| compound | symmetry | method | magnetic moment [μ_B/atom] |
|---|---|---|---|
| Li3Ca2NbP4 | P-3m1, No. 164 | DFT-r2SCAN | 0.00 |